{"formula": "Si(001) with an overlayer of SiO₂ (model 3)", "case": "Si atom (bonded to 1 O at 1.64 Å and 3 Si at 2.33 to 2.35 Å; 2.9 Å from the defect's centre; 2.4 Å into the Si from the interface) at a regular Si-Si bond with added F (charge -1; 0.4 Å into the Si from the interface) in a stack", "xc": "PBEsol ΔSCF on HSE06 geometries", "remark": "atoms' shifts narrowly missed their lab check; one small model of the interface; the passivant doesn't stay bonded at the defect; the named bond stays whole, and another breaks; the frozen core made Si's shifts 12% too large in test molecules", "Si 2p core-level shift (CLS) referenced to the same atom in the defect-free cell [eV]": -0.26, "initial-state Si 2p binding energy shift relative to the same atom in the defect-free structure [eV]": -0.25, "ΔEB^final(Si 2p), screening term only, vs. the same atom without the defect [eV]": -0.01}